Relaxed structures from a DFT study of randomly placed Mg atoms on Ru sites in Ru (P63/mmc); 12.0 per 100 lattice sites

They can include metastable forms, forms that only their symmetry keeps from distorting, and reference structures, such as a clean host or a free molecule. Many lattices were held, and may come from another functional. Learned potentials proposed many of the starting structures, and made any amorphous part.

A periodic cell (23 Mg and 169 Ru atoms), relaxed in PBEsol with the lattice free:
192
Lattice="5.3982 -9.3609 -8.6041 10.798 0.0018 8.603 -5.3961 -9.3535 8.5975" pbc="T T T"
Mg 6.732 -8.601 -5.453
Ru 5.339 -10.962 -5.374
Ru 3.997 -8.596 -5.373
Ru 5.381 -12.491 -3.259
Ru 6.709 -10.187 -3.28
Ru 9.395 -10.135 -3.267
Ru 5.33 -7.801 -3.254
Mg 8.059 -7.78 -3.282
Ru 2.702 -12.468 -3.235
Ru 4.053 -10.137 -3.227
Ru 2.689 -7.779 -3.23
Ru 4.038 -5.456 -3.19
Ru 6.708 -13.276 -1.161
Ru 2.698 -15.596 -1.095
Ru 1.367 -13.329 -1.144
Ru 4.038 -13.245 -1.098
Ru 5.369 -10.99 -1.149
Mg 10.757 -10.954 -1.062
Ru 2.708 -10.942 -1.133
Ru 8.051 -10.948 -1.138
Ru 3.955 -8.572 -1.144
Mg 6.703 -8.602 -1.07
Ru 1.371 -8.515 -1.077
Ru 9.406 -8.514 -1.077
Ru 2.713 -6.255 -1.092
Ru 5.379 -6.212 -1.093
Mg 1.339 -3.898 -1.083
Ru 4.075 -3.9 -1.102
Mg 12.146 -8.541 -0.992
Ru 8.128 -6.223 -0.979
Ru 0.001 -17.159 1.026
Ru 2.728 -17.14 0.985
Ru 2.711 -12.494 1.01
Ru 5.391 -12.523 1.045
Mg 4.066 -10.129 1.025
Ru 9.43 -9.991 1.046
Ru 5.412 -7.763 1.013
Ru 2.675 -7.735 1.032
Ru 6.763 -5.46 0.974
Ru 4.022 -5.438 0.995
Ru 5.381 -3.114 1.003
Ru 1.352 -0.825 0.984
Ru 1.37 -14.857 1.05
Ru 4.055 -14.825 1.051
Ru 6.725 -14.813 1.055
Mg 10.829 -12.582 1.08
Mg 0.008 -12.51 1.106
Mg 8.107 -12.458 1.094
Ru 1.369 -10.102 1.146
Ru 6.763 -10.124 1.129
Ru 12.177 -10.11 1.138
Ru 14.869 -10.123 1.098
Ru 0.011 -7.802 1.054
Ru 13.511 -7.785 1.149
Ru 1.35 -5.469 1.118
Ru 9.456 -5.437 1.115
Ru -0.033 -3.11 1.124
Ru 2.705 -3.107 1.118
Ru 8.101 -7.764 1.179
Ru 10.757 -7.792 1.165
Ru 4.12 -17.942 3.14
Ru 2.699 -15.557 3.097
Ru 8.072 -15.605 3.139
Ru 3.996 -13.235 3.09
Ru 5.417 -15.636 3.166
Ru -0.003 -15.544 3.216
Ru 6.748 -13.284 3.238
Ru 2.685 -10.999 3.217
Ru 5.451 -10.976 3.158
Mg 10.755 -10.909 3.193
Ru 13.516 -10.934 3.212
Ru -1.331 -8.564 3.232
Ru 1.323 -8.577 3.228
Mg 4.038 -8.563 3.23
Ru 6.774 -8.61 3.245
Ru 0.007 -6.249 3.224
Ru 2.623 -6.189 3.237
Mg 5.423 -6.235 3.158
Ru 10.779 -6.223 3.225
Ru 13.521 -6.24 3.229
Ru -1.363 -3.888 3.243
Ru 1.344 -3.896 3.189
Ru 3.968 -3.858 3.225
Ru 9.489 -3.884 3.218
Mg 6.775 -3.847 3.235
Ru 2.71 -1.595 3.224
Ru 5.343 -1.525 3.153
Ru -1.348 -13.283 3.273
Ru 1.379 -13.278 3.296
Ru 9.444 -13.303 3.326
Ru 12.184 -13.327 3.312
Ru -0.007 -10.902 3.275
Ru 8.046 -10.898 3.306
Ru 9.419 -8.517 3.266
Ru 12.164 -8.523 3.253
Ru 8.153 -6.241 3.269
Mg 4.037 -14.796 5.336
Ru -2.679 -12.473 5.331
Ru -0.002 -7.802 5.345
Ru 1.311 -5.464 5.347
Ru 4.086 -5.467 5.323
Ru 12.143 -5.467 5.309
Ru 10.795 -3.09 5.304
Mg 6.753 -0.846 5.297
Ru 5.382 -17.19 5.381
Mg 8.101 -17.146 5.381
Ru 12.192 -14.858 5.379
Ru 1.301 -14.793 5.392
Ru 6.795 -14.818 5.388
Mg 9.475 -14.836 5.381
Ru 0.015 -12.478 5.359
Ru 2.638 -12.485 5.411
Mg 5.421 -12.472 5.398
Ru 8.122 -12.431 5.364
Ru 10.817 -12.448 5.392
Ru -1.327 -10.133 5.376
Ru 1.336 -10.135 5.38
Mg 4.075 -10.128 5.383
Ru 6.805 -10.108 5.402
Ru 9.462 -10.101 5.384
Ru 12.114 -10.14 5.368
Ru -2.702 -7.81 5.36
Ru 2.667 -7.753 5.444
Ru 8.092 -7.793 5.395
Ru 10.803 -7.799 5.389
Ru -1.357 -5.466 5.368
Ru 6.753 -5.507 5.439
Ru 9.473 -5.403 5.39
Ru 5.338 -3.16 5.358
Ru 8.159 -3.151 5.439
Ru 2.671 -3.121 5.37
Ru 5.457 -7.734 5.465
Ru 2.636 -6.187 7.446
Ru 3.976 -3.922 7.434
Ru 6.791 -3.896 7.441
Ru 5.402 -15.524 7.526
Ru 9.42 -13.284 7.519
Ru 1.347 -13.236 7.537
Ru -2.668 -10.886 7.478
Ru -0.003 -10.904 7.515
Ru -4.045 -8.58 7.55
Ru -1.342 -8.592 7.509
Ru 1.34 -8.596 7.463
Ru 4.059 -8.584 7.489
Ru 6.793 -8.611 7.546
Ru 9.447 -8.519 7.545
Ru 0.015 -6.256 7.527
Ru 8.136 -6.254 7.54
Ru 10.764 -6.266 7.52
Ru 10.784 -1.532 7.535
Ru 9.505 -17.944 7.554
Ru 10.801 -15.607 7.571
Ru 8.113 -15.539 7.646
Ru 6.784 -13.269 7.604
Ru 4.042 -13.246 7.626
Ru 2.711 -10.897 7.563
Ru 5.451 -10.899 7.644
Ru 8.055 -10.917 7.556
Mg 10.794 -10.878 7.575
Mg 5.384 -6.22 7.623
Ru 9.411 -3.894 7.56
Ru 8.164 -1.581 7.586
Ru 2.701 -12.465 9.634
Ru -0.009 -7.787 9.624
Mg 2.724 -7.814 9.591
Ru 6.756 -14.819 9.705
Ru 9.455 -14.845 9.698
Ru 5.429 -12.472 9.697
Ru 8.096 -12.465 9.694
Ru 1.336 -10.176 9.683
Ru 4.072 -10.15 9.659
Ru -1.378 -10.138 9.657
Ru 6.783 -10.13 9.718
Ru 8.102 -7.789 9.686
Ru 6.826 -5.515 9.744
Ru 9.463 -5.446 9.678
Ru 8.124 -3.128 9.688
Ru 9.444 -10.098 9.752
Ru 5.46 -7.817 9.751
Ru 4.021 -5.485 9.753
Ru 2.763 -10.861 11.744
Ru 1.339 -8.546 11.736
Ru 6.755 -13.237 11.835
Ru 5.414 -10.896 11.808
Ru 8.121 -10.913 11.814
Ru 4.041 -8.59 11.83
Ru 6.782 -8.592 11.842
Ru 5.427 -6.238 11.76
Ru 8.107 -6.24 11.839
Ru 4.127 -10.178 13.982
Ru 6.745 -10.143 13.983
Ru 5.482 -7.836 13.971

A periodic cell (23 Mg and 169 Ru atoms), relaxed in PBEsol with the lattice free:
192
Lattice="-8.0947 9.3456 -4.2922 -2.7001 4.6811 12.8987 10.8119 9.3629 0.0022" pbc="T T T"
Mg -2.688 10.889 -3.301
Ru -1.302 13.253 -3.259
Ru 0.007 15.613 -3.27
Ru 2.709 15.574 -3.252
Ru -6.762 8.553 -3.175
Ru -5.413 10.925 -3.182
Ru -4.032 13.281 -3.24
Ru 1.39 17.887 -3.248
Ru -4.021 5.456 -1.166
Ru -5.359 7.784 -1.187
Ru -2.735 7.762 -1.165
Ru -6.777 10.138 -1.181
Ru -2.747 12.409 -1.162
Ru 0.037 7.784 -1.129
Ru 2.694 7.791 -1.054
Ru -3.983 10.077 -1.127
Ru 1.337 10.134 -1.063
Ru 6.729 10.14 -1.127
Ru -1.33 10.205 -1.139
Ru 4.043 10.153 -1.064
Ru 0.052 12.428 -1.145
Ru -5.372 12.5 -1.142
Ru 2.719 12.476 -1.076
Ru 1.378 14.79 -1.097
Ru 4.029 14.824 -1.148
Mg -1.35 14.852 -1.084
Ru 2.691 17.104 -1.129
Ru 0.038 17.202 -1.081
Ru -1.329 5.476 -1.001
Ru 5.445 12.458 -1.038
Ru 8.07 12.483 -1.05
Ru -1.327 3.901 1.01
Ru -2.726 6.215 1.035
Ru 0.04 6.198 1.013
Ru 5.409 6.279 0.999
Mg -6.769 8.544 1.011
Mg -1.315 8.557 1
Mg -5.404 10.928 1.004
Mg 8.127 10.885 1.04
Ru -6.742 13.251 1.038
Ru -4.045 13.343 1.023
Ru 2.62 15.518 1.029
Ru 0.036 1.575 1.096
Ru 1.339 3.9 1.054
Ru 2.716 6.248 1.056
Ru -4.044 8.497 1.104
Ru 4.024 8.532 1.07
Ru 6.766 8.513 1.071
Ru 1.409 8.59 1.055
Ru -8.152 10.91 1.098
Mg -2.702 10.916 1.131
Ru 0.073 10.898 1.093
Ru 2.649 10.935 1.085
Mg 5.375 10.878 1.139
Ru 1.388 13.249 1.059
Ru 4.02 13.237 1.061
Mg -1.32 13.282 1.075
Ru 6.757 13.306 1.091
Ru 0.043 15.642 1.148
Mg 5.382 15.571 1.053
Ru -2.725 15.663 1.133
Ru -1.344 17.868 1.081
Ru 1.325 17.907 1.071
Ru 1.423 5.444 3.132
Mg -1.356 5.462 3.189
Ru 4.019 5.486 3.215
Ru -2.692 7.839 3.179
Ru 2.71 7.779 3.237
Ru 0.04 7.861 3.169
Ru 5.386 7.869 3.197
Ru 1.349 10.112 3.236
Ru 9.468 10.132 3.232
Ru 8.083 12.431 3.199
Ru -8.159 12.53 3.176
Ru 2.717 12.47 3.246
Ru 1.319 14.758 3.226
Ru -4 14.856 3.242
Ru 0.027 3.091 3.265
Ru -4.094 5.448 3.277
Ru -5.384 7.774 3.311
Mg -6.742 10.143 3.315
Ru -3.984 10.097 3.313
Ru -1.311 10.128 3.321
Ru 4.041 10.11 3.294
Ru 6.793 10.13 3.3
Mg -5.358 12.537 3.257
Ru -2.66 12.509 3.315
Ru 0.007 12.474 3.281
Ru 5.421 12.502 3.28
Ru 4.075 14.74 3.263
Ru -1.331 14.843 3.294
Mg 2.682 17.057 3.266
Ru -2.692 17.175 3.258
Ru -0.031 17.164 3.274
Ru 1.322 19.49 3.258
Ru 2.702 10.907 5.323
Ru 1.348 13.234 5.335
Ru -9.438 13.255 5.336
Ru 4.057 13.256 5.334
Ru -1.38 3.909 5.392
Ru -2.754 6.184 5.429
Mg 0.073 6.232 5.384
Ru 2.774 6.24 5.394
Mg -4.079 8.559 5.408
Mg -1.316 8.564 5.449
Ru 1.417 8.613 5.38
Ru 4.074 8.583 5.388
Ru 0.042 10.948 5.412
Ru 5.361 10.928 5.379
Mg 8.072 10.942 5.425
Ru -2.676 11.009 5.383
Ru -6.768 13.22 5.446
Ru -1.335 13.274 5.382
Ru 6.737 13.298 5.397
Ru 5.372 15.536 5.364
Ru -5.363 15.561 5.392
Ru -2.683 15.619 5.39
Ru 0.016 15.62 5.373
Ru -3.992 17.935 5.398
Ru -1.353 17.919 5.418
Ru 1.37 17.953 5.435
Ru 0.015 20.266 5.363
Ru -8.102 10.913 5.451
Ru -5.39 10.957 5.475
Ru -4.01 13.272 5.461
Ru 2.703 15.558 5.477
Ru 4.01 17.929 5.475
Ru 2.72 7.798 7.474
Ru -6.738 10.14 7.53
Ru 1.335 10.139 7.489
Ru -8.088 12.435 7.536
Ru -5.379 12.501 7.535
Ru -2.662 12.499 7.54
Ru -0.018 12.484 7.521
Mg 2.714 12.498 7.54
Ru 5.451 12.467 7.521
Ru -6.729 14.807 7.481
Ru -4.019 14.83 7.484
Ru -1.334 14.817 7.526
Ru 1.297 14.831 7.473
Ru 4.091 14.827 7.493
Ru 6.739 14.823 7.537
Ru -2.682 17.149 7.546
Ru 0.017 17.138 7.549
Ru 2.702 17.139 7.505
Ru -5.364 17.164 7.521
Ru -1.331 19.5 7.51
Ru 1.357 19.5 7.54
Ru 0.005 21.781 7.532
Ru -1.341 5.452 7.579
Ru 1.377 5.502 7.581
Ru -5.405 7.767 7.575
Ru -2.754 7.785 7.616
Ru 0.055 7.819 7.603
Ru -4.011 10.141 7.551
Ru -1.349 10.148 7.582
Ru 4.073 10.119 7.557
Ru 6.748 10.137 7.595
Ru 8.105 12.492 7.594
Ru -2.71 6.199 9.64
Ru 0.004 6.221 9.624
Ru -5.413 10.93 9.642
Ru -6.753 13.22 9.621
Mg 2.677 15.567 9.634
Mg -4.053 8.599 9.748
Ru -1.331 8.585 9.663
Mg 1.38 8.6 9.687
Ru -8.1 10.896 9.656
Ru 2.729 10.945 9.722
Ru 5.39 10.938 9.67
Ru -2.672 10.961 9.666
Ru -0.007 10.969 9.671
Ru -4.024 13.217 9.709
Ru -1.327 13.251 9.67
Ru 6.765 13.264 9.679
Ru -2.644 15.585 9.667
Ru -0.041 15.606 9.688
Ru 5.417 15.567 9.703
Ru -1.333 17.928 9.67
Ru 4.045 17.945 9.67
Ru 1.348 17.953 9.659
Ru 1.314 13.212 9.754
Ru 4.096 13.209 9.753
Mg -1.341 5.445 11.823
Ru -1.339 10.13 11.77
Ru 4.063 10.146 11.834
Ru 2.704 12.501 11.808
Ru 5.432 12.482 11.827
Ru 6.765 14.815 11.784
Ru -2.687 7.815 11.852
Ru 0.023 7.831 11.865
Ru 1.335 10.147 11.873

A periodic cell (23 Mg and 169 Ru atoms), relaxed in PBEsol with the lattice free:
192
Lattice="1.3502 -2.3349 12.9013 -12.1436 -7.0171 -0.0031 6.7437 -11.692 -4.3027" pbc="T T T"
Ru 4.041 -10.087 -3.355
Ru -5.371 -17.153 -3.327
Ru -4.029 -14.789 -3.306
Ru 2.735 -12.484 -3.254
Ru -2.704 -17.144 -3.215
Ru -1.354 -14.855 -3.228
Ru 1.356 -14.863 -3.234
Mg 0.025 -12.492 -3.173
Ru 5.393 -12.493 -3.228
Ru 4.051 -13.341 -1.163
Ru -5.438 -10.907 -1.167
Ru -3.994 -17.96 -1.091
Mg -5.335 -15.553 -1.07
Ru -2.652 -15.597 -1.082
Ru -0.013 -15.587 -1.109
Ru -6.779 -13.26 -1.111
Ru -4.023 -13.193 -1.114
Ru -2.682 -10.979 -1.071
Mg 2.701 -10.921 -1.06
Mg 5.431 -10.877 -1.104
Ru -4.061 -8.543 -1.148
Ru 3.999 -8.512 -1.076
Ru -2.698 -6.235 -1.078
Ru 1.351 -3.911 -1.076
Ru -1.374 -13.258 -1.047
Ru 1.344 -13.323 -1.015
Ru -8.082 -10.911 -1.021
Ru -0.015 -10.874 -0.995
Ru -6.748 -8.579 -1.039
Ru -1.414 -8.559 -0.953
Ru 1.32 -8.552 -1.023
Ru -0.002 -6.199 -1.003
Ru 2.671 -6.247 -1.03
Ru 1.37 -14.862 1.025
Ru -0.008 -12.464 0.99
Mg -4.057 -10.112 1.04
Ru -0.018 -7.768 1.028
Ru -4.086 -5.475 1.011
Ru -1.357 -5.477 1.037
Ru -2.716 -17.133 1.074
Ru -6.773 -14.855 1.122
Ru -1.345 -14.788 1.077
Ru -8.146 -12.468 1.057
Mg -5.437 -12.501 1.078
Ru -2.637 -12.519 1.106
Ru 2.704 -12.494 1.091
Mg 5.395 -12.471 1.073
Ru 1.321 -10.154 1.098
Ru -9.438 -10.128 1.064
Ru -6.795 -10.103 1.094
Ru -1.323 -10.132 1.101
Ru -10.791 -7.776 1.062
Ru -8.092 -7.807 1.061
Ru -5.441 -7.754 1.088
Ru -2.692 -7.766 1.079
Ru 2.707 -7.803 1.052
Ru -6.743 -5.478 1.062
Ru 1.351 -5.459 1.091
Ru -2.723 -3.163 1.11
Ru 0.009 -3.121 1.054
Ru -5.361 -17.111 1.16
Ru -4.003 -14.841 1.151
Ru 4.035 -10.039 1.175
Ru -1.334 -17.929 3.149
Ru -0.031 -15.649 3.144
Ru 1.367 -3.891 3.149
Ru 0.052 -1.583 3.104
Ru -4.044 -17.954 3.154
Ru -5.391 -15.553 3.226
Ru -2.686 -15.586 3.177
Ru 2.697 -15.62 3.21
Ru -1.377 -13.258 3.248
Mg 1.319 -13.232 3.182
Ru -8.094 -10.924 3.201
Ru -2.703 -10.917 3.249
Ru -0.039 -10.892 3.215
Ru 2.731 -10.907 3.218
Ru -9.46 -8.572 3.24
Ru -6.741 -8.587 3.227
Ru -4.093 -8.591 3.208
Ru -1.342 -8.603 3.211
Mg 1.376 -8.553 3.216
Ru 4.075 -8.549 3.236
Ru -8.104 -6.242 3.217
Mg -2.728 -6.205 3.228
Ru 0.012 -6.202 3.246
Ru 2.7 -6.189 3.207
Ru -4.072 -3.903 3.196
Ru -1.331 -3.876 3.188
Ru -6.765 -13.256 3.293
Ru -4.029 -13.234 3.259
Ru 4.021 -13.224 3.291
Ru 6.784 -13.175 3.319
Ru -5.413 -10.877 3.314
Ru 5.408 -10.897 3.277
Ru -5.452 -6.247 3.251
Ru -6.748 -14.817 5.335
Ru -1.38 -14.829 5.317
Mg 1.31 -14.81 5.342
Ru -8.133 -12.457 5.309
Ru -5.379 -12.465 5.313
Ru 4.067 -10.129 5.316
Ru -10.742 -7.761 5.347
Ru -6.751 -5.465 5.345
Ru -2.787 -3.184 5.297
Ru -4.056 -19.518 5.397
Mg -2.708 -17.171 5.354
Ru 0.017 -17.183 5.362
Ru -5.413 -17.136 5.352
Ru -4.055 -14.761 5.402
Ru 4.03 -14.805 5.358
Ru -2.708 -12.477 5.355
Ru 5.399 -12.466 5.39
Ru -0.032 -12.396 5.352
Ru 2.727 -12.431 5.395
Ru -4.062 -10.163 5.371
Ru -1.34 -10.169 5.366
Ru -9.389 -10.131 5.375
Ru -6.763 -10.143 5.409
Ru 1.322 -10.135 5.355
Ru -8.094 -7.818 5.358
Ru -5.435 -7.796 5.37
Mg -2.712 -7.833 5.398
Ru 0.024 -7.792 5.356
Ru 2.714 -7.762 5.446
Ru -1.352 -5.468 5.384
Ru 1.381 -5.488 5.374
Ru -4.106 -5.423 5.425
Mg 0.068 -3.116 5.361
Ru -5.362 -15.628 7.441
Ru -0.032 -10.88 7.442
Ru 0.04 -6.277 7.44
Ru 0.067 -15.652 7.526
Ru -2.71 -15.599 7.537
Ru 2.665 -15.608 7.522
Mg -1.356 -13.283 7.505
Ru 1.425 -13.251 7.493
Mg -6.759 -13.208 7.497
Ru -4.064 -13.242 7.55
Ru 4.069 -13.24 7.513
Ru 6.77 -13.222 7.532
Ru -8.118 -10.854 7.529
Ru -5.381 -10.861 7.537
Ru -2.715 -10.857 7.5
Mg 2.724 -10.881 7.519
Ru 5.446 -10.884 7.501
Ru -9.464 -8.582 7.507
Ru -6.748 -8.577 7.516
Ru 4.053 -8.577 7.504
Ru 1.303 -8.53 7.452
Ru -2.752 -6.263 7.499
Ru -5.413 -6.237 7.538
Mg -1.338 -3.877 7.499
Ru -4.061 -17.9 7.562
Ru -1.314 -17.931 7.559
Ru -4.065 -8.598 7.576
Ru -1.32 -8.561 7.62
Ru 2.668 -6.229 7.551
Ru 1.417 -3.905 7.588
Ru -5.395 -17.211 9.659
Ru -1.402 -14.859 9.704
Mg -6.73 -14.802 9.673
Ru -4.005 -14.81 9.668
Ru -2.742 -12.473 9.724
Ru 2.745 -12.472 9.673
Ru -8.14 -12.425 9.738
Ru -5.39 -12.424 9.721
Mg -0.025 -12.431 9.694
Ru -9.427 -10.126 9.701
Ru -6.755 -10.136 9.68
Ru -4.068 -10.136 9.686
Ru -1.411 -10.106 9.679
Mg 1.313 -10.071 9.711
Ru 4.07 -10.143 9.718
Ru -8.075 -7.819 9.677
Ru -5.407 -7.802 9.698
Ru -2.721 -7.839 9.665
Ru 0.013 -7.795 9.693
Ru 2.703 -7.752 9.656
Ru -4.073 -5.49 9.664
Mg -1.335 -5.531 9.657
Ru 1.374 -5.451 9.693
Ru 0.018 -3.062 9.679
Ru -9.428 -8.569 11.795
Ru -6.752 -8.585 11.822
Ru -4.052 -8.588 11.825
Ru -5.401 -6.224 11.807
Mg -1.338 -3.909 11.832
Ru 1.395 -3.9 11.822
Ru -8.099 -10.89 11.854
Ru -2.733 -6.289 11.864
Ru 0.033 -6.26 11.894
